Sr18La2MgRu9O40 (C2/m)
functional: r2SCAN
net magnetization: 0.26 μB per atom

barium gold phosphide (Ba8AuP5) (I-4)
functional: r2SCAN+rVV10
net magnetization: 0.00 μB per atom